Zr2SOH2Br2 (Pm, no. 6)
functional: rMS-RPBEl
remark: doubtful: it includes the strain energy of another functional's geometry
ΔE_mix vs. R3m ZrSHBr and R3m ZrOHBr: -7.186 meV atom⁻¹